DFT results

Calculations on molybdenum nitride (Mo4N3) (I4/mmm) with HISS (remark: without LO-TO splitting) yield a top zone-centre optical mode of 627 1/cm.